1. low-density amorphous InGaZnO₄ (4.75 g/cm³), In atom (bonded to 5 O; 3.94 Å from the defect) at interstitial H (charge -1; as H on metal; nearest metals Ga at 1.6 Å, Zn at 2.1 Å, Ga at 3.2 Å, Zn at 3.4 Å and In at 3.7 Å): HSE06 on r²SCAN geometries (remark: such values missed their lab check, which had only other elements; a learned potential made the glass; usually not the lowest form at this charge) QCC C_Q for In-115 195 MHz